DFT results

According to the study of adsorption in HSE06+D4 (starting from r²SCAN's structures), the (101) surface plane of IrLaSb in Pnma has an O adsorption energy (HSE06+D4) of -0.84 eV, a C adsorption energy (HSE06+D4) of 3.24 eV and a difference in adsorption energies ΔE$_{ads}$(C) − ΔE$_{ads}$(O) from D4-corrected HSE06 of 4.07 eV.
At the DFT-HSE06 level, Cr$_{7}$Mg$_{16}$N$_{24}$S in Pm shows a theoretical bandgap energy of 0.67 eV.
According to DFT-r2SCAN, Al$_{2}$CaSrSi$_{2}$N$_{6}$ in P1 has a formation enthalpy of -1.49 eV atom⁻¹.
At the DFT-HSE06 level, ZnCu$_{2}$GeTe$_{2}$S$_{2}$ in C2 shows a formation enthalpy of -0.41 eV atom⁻¹.
At the DFT-r2SCAN level, interstitial Al in Sc5Si3 in P63/mcm (remark: with one Si atom pushed out of its site) shows an insertion voltage for a single Al atom of -0.41 V and a lattice volume expansion due to a single aluminum interstitial of 20.9 Å³.
At the r²SCANh level, AgAuTeS3 in P21/m shows a formation enthalpy of -0.08 eV atom⁻¹.
According to G0W0@r²SCAN, ScBiO$_{4}$ in P2/c has a theoretical electronic energy gap E$_{g}$ in the G0W0 approximation of 2.70 eV.
According to DFT-r2SCAN, the (10$\bar{1}$0) surface plane of Rh$_{6}$BaB$_{4}$ in P6/mmm has a surface formation energy of 1.48 J/m².
According to DFT-r2SCAN, the (111) surface of MgZr6N in P-1 has a surface formation energy of 1.59 J/m².
At the r²SCAN+rVV10 level, K2Pt2Sn in C2/c shows a cell volume per atom of 26.2 A^3/atom.
According to r²SCAN+rVV10, ordered Rb$_{0.5}$Li$_{1.5}$Se in C2/m has a theoretical density of 3.19 g/cc, a decomposition energy ΔE$_{d}$ (compound minus competing phases) of 43 meV per atom and a crystal binding energy relative to isolated atoms of 3.21 eV atom⁻¹.
According to r²SCAN+D4, MoTaTe$_{4}$ in Pmn2$_{1}$ has a formation enthalpy of -0.36 eV atom⁻¹.
At the DFT-r2SCAN level, a neutral Zn vacancy in Y3Pt2Zn3 in Cmcm (Zn-rich) shows a formation enthalpy of 1.26 eV.
At the DFT-r2SCAN level, CaSbO$_{3}$ in R3 shows a theoretical density of 5.00 g/cc, a decomposition energy ΔE$_{d}$ (compound minus competing phases) of 132 meV per atom and a crystal binding energy relative to isolated atoms of 4.82 eV atom⁻¹.
According to DFT (LDA), the (103) surface plane of MoTa$_{5}$ in P4/mmm has a surface formation energy of 2.79 J/m².
According to the study of doping limits (r²SCAN, against HSE06's band edges), gamma-Cu$_{3}$SbS$_{3}$ has a depth of the n-type pinning level below the bottom of the conduction band of 0.973 eV and a p-type doping limit above the VBM of 0.20 eV.